Computed values

According to LAK on r2SCAN geometries, an O atom (bonded to 2 In and 2 Zn at 1.90 to 2.20 Å) in low-density a-InGaZnO4 model with ρ = 4.75 g·cm⁻³ (quenched sample no. 3, free of defects) (remark: such values missed their lab check; a learned potential made the glass) has a ¹⁷O quadrupole coupling constant (C_Q) of 1.53 MHz.